DFT results

[r2SCAN+rVV10 shifted to the HSE06 gap] Ga2RuBr8 (#12): refractive index n (λ → ∞) = 2.03, ε_inf = 4.12, refractive index at 589 nm = 2.11, birefringence Δn at long wavelengths = 0.202, refractive-index anisotropy at 589 nm = 0.251, νd = 17
[r2SCAN shifted to the HSE06 gap] Ra2LuTaO6 (Fm-3m): refractive index n (λ → ∞) = 2.04, ε_inf = 4.17, refractive index at 589 nm = 2.08, νd = 39, direct-transition absorption onset at α = 1 × 10⁴ cm⁻¹ = 5.12 eV, calculated absorption onset relative to the band gap = 0.00 eV
[r2SCAN shifted to the HSE06 gap] thallium thiocyanate (TlSCN) (#57): refractive index n (λ → ∞) = 2.19, ε_inf = 4.82, refractive index at 589 nm = 2.31, birefringence Δn at long wavelengths = 0.311, refractive-index anisotropy at 589 nm = 0.354, νd = 13
[r2SCAN+rVV10 shifted to the HSE06 gap] K2CaHgCl6 (R3): refractive index n (λ → ∞) = 1.72, ε_inf = 2.97, refractive index at 589 nm = 1.76, birefringence Δn at long wavelengths = 0.017, refractive-index anisotropy at 589 nm = 0.017, νd = 31
[r2SCAN+rVV10 shifted to the HSE06 gap] ScHBr2 (#194): refractive index n (λ → ∞) = 2.25, ε_inf = 5.08, refractive index at 589 nm = 2.36, birefringence Δn at long wavelengths = 0.118, refractive-index anisotropy at 589 nm = 0.159, νd = 16
[r2SCAN+rVV10 shifted to the HSE06 gap] KCeAuSe3 (#63): refractive index n (λ → ∞) = 2.78, ε_inf = 7.73, refractive index at 589 nm = 3.63, birefringence Δn at long wavelengths = 0.436, refractive-index anisotropy at 589 nm = 1.411, direct-transition absorption onset at α = 1 × 10⁴ cm⁻¹ = 1.78 eV
[r2SCAN shifted to the HSE06 gap] Ca2TiO4 (#139): refractive index n (λ → ∞) = 2.06, ε_inf = 4.25, refractive index at 589 nm = 2.12, birefringence Δn at long wavelengths = 0.042, refractive-index anisotropy at 589 nm = 0.045, νd = 24
[r2SCAN shifted to the HSE06 gap] La2Cu2O5 (#12): refractive index n (λ → ∞) = 2.32, ε_inf = 5.38, refractive index at 589 nm = 2.52, birefringence Δn at long wavelengths = 0.766, refractive-index anisotropy at 589 nm = 1.118, direct-transition absorption onset at α = 1 × 10⁴ cm⁻¹ = 3.26 eV
[r2SCAN+rVV10 shifted to the HSE06 gap] Rb2BaSrCl6 (#14): refractive index n (λ → ∞) = 1.60, ε_inf = 2.56, refractive index at 589 nm = 1.62, birefringence Δn at long wavelengths = 0.006, refractive-index anisotropy at 589 nm = 0.006, νd = 47
[r2SCAN+rVV10 shifted to the HSE06 gap] GeSe (Cmcm): refractive index n (λ → ∞) = 4.99, ε_inf = 24.9, refractive index at 589 nm = 7.22, birefringence Δn at long wavelengths = 2.176, refractive-index anisotropy at 589 nm = 4.697, direct-transition absorption onset at α = 1 × 10⁴ cm⁻¹ = 1.18 eV [observed: GeSe (Pnma): refractive index = 4.25 (at 589 nm)]
[r2SCAN+rVV10 shifted to the HSE06 gap] RbAg2AuS2 (#12): refractive index n (λ → ∞) = 2.37, ε_inf = 5.60, refractive index at 589 nm = 2.56, birefringence Δn at long wavelengths = 0.218, refractive-index anisotropy at 589 nm = 0.327, direct-transition absorption onset at α = 1 × 10⁴ cm⁻¹ = 2.97 eV
[r2SCAN+rVV10 shifted to the HSE06 gap] RbGdTeSe (#160): refractive index n (λ → ∞) = 2.41, ε_inf = 5.81, refractive index at 589 nm = 2.68, birefringence Δn at long wavelengths = 0.150, refractive-index anisotropy at 589 nm = 0.300, direct-transition absorption onset at α = 1 × 10⁴ cm⁻¹ = 2.44 eV
[r2SCAN+rVV10 shifted to the HSE06 gap] C12H28Cs2MgN12O22 (#2): refractive index n (λ → ∞) = 1.63, ε_inf = 2.65, refractive index at 589 nm = 1.65, birefringence Δn at long wavelengths = 0.267, refractive-index anisotropy at 589 nm = 0.287, νd = 44
[r2SCAN shifted to the HSE06 gap] CsPbPO4 (#62): refractive index n (λ → ∞) = 1.80, ε_inf = 3.23, refractive index at 589 nm = 1.83, birefringence Δn at long wavelengths = 0.018, refractive-index anisotropy at 589 nm = 0.020, νd = 36
[r2SCAN+U shifted to the HSE06 gap] LaY3Mo4O14 (P-1): refractive index n (λ → ∞) = 2.39, ε_inf = 5.72, refractive index at 589 nm = 2.32, birefringence Δn at long wavelengths = 0.120, refractive-index anisotropy at 589 nm = 0.141, direct-transition absorption onset at α = 1 × 10⁴ cm⁻¹ = 1.17 eV
[r2SCAN+U shifted to the HSE06 gap] NaCeVF6 (P-31c): refractive index n (λ → ∞) = 1.51, ε_inf = 2.27, refractive index at 589 nm = 1.53, birefringence Δn at long wavelengths = 0.072, refractive-index anisotropy at 589 nm = 0.086, νd = 30
[r2SCAN+U+rVV10 shifted to the HSE06 gap] CsNa2WBr8 (#2): refractive index n (λ → ∞) = 2.11, ε_inf = 4.43, refractive index at 589 nm = 1.87, birefringence Δn at long wavelengths = 0.397, refractive-index anisotropy at 589 nm = 0.875, direct-transition absorption onset at α = 1 × 10⁴ cm⁻¹ = 1.36 eV
[r2SCAN+rVV10 shifted to the HSE06 gap] C18H14CuN8O8S2 (#2): refractive index n (λ → ∞) = 1.83, ε_inf = 3.34, refractive index at 589 nm = 1.89, birefringence Δn at long wavelengths = 0.352, refractive-index anisotropy at 589 nm = 0.388, νd = 16
[r2SCAN+rVV10 shifted to the HSE06 gap] C12H10Cl2N4Zn (C2/c): refractive index n (λ → ∞) = 1.78, ε_inf = 3.17, refractive index at 589 nm = 1.83, birefringence Δn at long wavelengths = 0.160, refractive-index anisotropy at 589 nm = 0.184, νd = 22
[r2SCAN+rVV10 shifted to the HSE06 gap] Rb4As2S5 (#8): refractive index n (λ → ∞) = 1.98, ε_inf = 3.90, refractive index at 589 nm = 2.07, birefringence Δn at long wavelengths = 0.156, refractive-index anisotropy at 589 nm = 0.190, νd = 13
[r2SCAN+rVV10 shifted to the HSE06 gap] C20H30Cl2MnN8O4 (#2): refractive index n (λ → ∞) = 1.69, ε_inf = 2.86, refractive index at 589 nm = 1.74, birefringence Δn at long wavelengths = 0.309, refractive-index anisotropy at 589 nm = 0.373, direct-transition absorption onset at α = 1 × 10⁴ cm⁻¹ = 2.45 eV
[r2SCAN+U shifted to the HSE06 gap] CeZrV2O6 (#146): refractive index n (λ → ∞) = 2.27, ε_inf = 5.16, refractive index at 589 nm = 2.32, birefringence Δn at long wavelengths = 0.032, refractive-index anisotropy at 589 nm = 0.572, direct-transition absorption onset at α = 1 × 10⁴ cm⁻¹ = 2.03 eV
[r2SCAN+U+rVV10 shifted to the HSE06 gap] RbYFeBr6 (#5): refractive index n (λ → ∞) = 1.78, ε_inf = 3.17, refractive index at 589 nm = 1.82, birefringence Δn at long wavelengths = 0.024, refractive-index anisotropy at 589 nm = 0.029, νd = 28
[r2SCAN shifted to the HSE06 gap] CuMgO2 (#11): refractive index n (λ → ∞) = 2.06, ε_inf = 4.25, refractive index at 589 nm = 2.16, birefringence Δn at long wavelengths = 0.409, refractive-index anisotropy at 589 nm = 0.508, νd = 13